Simulation summary

| compound | symmetry | system | method | mass-weighted atomic displacement between the relaxed 0 and -1 charge states [amu^½ Å] | maximum displacement of any atom between the q = 0 and q = -1 geometries [angstrom] |
|---|---|---|---|---|---|
| IGZO (InGaZnO4) | P2/m, No. 10 | gold-on-gallium substitution, ordered cations, spin moment of 0 μB in the 0 charge state and 1 μB in the -1 charge state | DD-r2SCAN | 4.25 | 0.22 |